At the r²SCAN+rVV10 level, CuBr2 (space group C2/m) shows a principal component of the electric field gradient at the bromine nucleus of -25.75 10²¹ V/m², an asymmetry parameter of the electric field gradient at the bromine site of 0.20, a bromine-79 nuclear quadrupole resonance (NQR) frequency of 96.8 MHz and a ⁷⁹Br NQCC of 192.2 MHz.
According to r²SCAN+rVV10, monoclinic Bi2O2BrCl3 (space group P2_1/m, no. 11) has a principal component of the electric field gradient at the bromine nucleus of 117.35 10²¹ V/m², an asymmetry parameter of the electric field gradient at the bromine site of 0.06, a bromine-79 nuclear quadrupole resonance (NQR) frequency of 438.2 MHz and a ⁷⁹Br NQCC of 875.9 MHz.
According to r²SCAN+rVV10, TlBrF4 (space group I4/mcm) has a principal component of the electric field gradient at the bromine nucleus of -157.77 10²¹ V/m², an asymmetry parameter of the electric field gradient at the bromine site of 0.01, a bromine-79 nuclear quadrupole resonance (NQR) frequency of 588.82 MHz and a ⁷⁹Br NQCC of 1177.64 MHz.
At the r²SCAN+rVV10 level, AgAuBr4 (space group I4/mcm) shows a principal component of the electric field gradient at the bromine nucleus of 56.16 10²¹ V/m², an asymmetry parameter of the electric field gradient at the bromine site of 0.37, a bromine-79 nuclear quadrupole resonance (NQR) frequency of 214.2 MHz and a ⁷⁹Br NQCC of 419.2 MHz.
At the r²SCAN+rVV10 level, monoclinic Bi2BrF7 (space group Cm, no. 8) shows a principal component of the electric field gradient at the bromine nucleus of 148.87 10²¹ V/m², an asymmetry parameter of the electric field gradient at the bromine site of 0.01, a bromine-79 nuclear quadrupole resonance (NQR) frequency of 555.6 MHz and a ⁷⁹Br NQCC of 1111.3 MHz.
According to r2SCAN, monoclinic Se6Br2 (space group C2, no. 5) (element: Br) has a principal component of the electric field gradient at the bromine nucleus of 76.85 10²¹ V/m², an asymmetry parameter of the electric field gradient at the bromine site of 0.09, a ⁷⁹Br NQCC of 573.6 MHz and a bromine-79 nuclear quadrupole resonance (NQR) frequency of 287.2 MHz.
At the r²SCAN+rVV10 level, tetragonal CuI5Br4 (space group I-4, no. 82) shows a principal component of the electric field gradient at the bromine nucleus of 61.69 10²¹ V/m², an asymmetry parameter of the electric field gradient at the bromine site of 0.40, a bromine-79 nuclear quadrupole resonance (NQR) frequency of 236.4 MHz and a ⁷⁹Br NQCC of 460.5 MHz.
At the r²SCAN+D4 with spin-orbit coupling level, monoclinic AuOBr (space group P2_1/c, no. 14) (element: Br) shows a principal component of the electric field gradient at the bromine nucleus of 70.68 10²¹ V/m², an asymmetry parameter of the electric field gradient at the bromine site of 0.14, a ⁷⁹Br NQCC of 527.6 MHz and a bromine-79 nuclear quadrupole resonance (NQR) frequency of 264.7 MHz.
At the r²SCAN+rVV10 level, rhombohedral Cu2PtBr6 (space group R-3, no. 148) shows a principal component of the electric field gradient at the bromine nucleus of 47.27 10²¹ V/m², an asymmetry parameter of the electric field gradient at the bromine site of 0.57, a bromine-79 nuclear quadrupole resonance (NQR) frequency of 185.7 MHz and a ⁷⁹Br NQCC of 352.8 MHz.
According to r²SCAN+rVV10, monoclinic YBrCl4 (space group P2_1/m, no. 11) has a principal component of the electric field gradient at the bromine nucleus of 125.94 10²¹ V/m², an asymmetry parameter of the electric field gradient at the bromine site of 0.08, a bromine-79 nuclear quadrupole resonance (NQR) frequency of 470.5 MHz and a ⁷⁹Br NQCC of 940.0 MHz.